Computed values

alpha-cristobalite SiO2 (101) surface carrying 4.9 × 10¹⁴ single silanols/cm², band of the O-H stretch of hydrogen-bonded OH bonded to Hf and Si (one mode per cell) at the reacting site before the step O-HfCl3* + H2O2 → O-HfCl2(OOH)* + HCl (earlier: HfCl4 binds at O-H and loses Cl as HCl), 1.6 nm² surface cell / r2SCAN+rVV10 (remark: such values missed their lab check in r2SCAN+rVV10; rough for a hydrogen-bonded group) / anharmonic wavenumber (Morse estimate) 3326 cm-1